Simulation summary

## diffusion of the interstitial N along the coincidence interface of tetragonal MoSi2(110) with Ti-terminated TiN(111), matched at 4:9 surface cells, rotated by 0.1°, TiN strained by 0.9% and 0.6%
RPBE results
remark: the same calculation in r2SCAN missed its lab check; an idealized interface
segregation energy referenced to the identical defect in bulk MoSi$_2$ (negative values favor segregation): -3.35 eV

## diffusion of the Si self-interstitial along the (211) twin boundary in C11b MoSi2
DFT-PBEsol results
remark: not checked against measurements
segregation energy referenced to the identical defect in bulk MoSi$_2$ (negative values favor segregation): -3.44 eV